crystal  case  functional  remark  ionization potential [eV]
Ga6Se5S  two-dimensional crystal  HSE06@PBE  doubtful  6.3
WSSe  two-dimensional crystal, both in-plane lattice constants changed by +1.5%  rSCAN  doubtful  5.3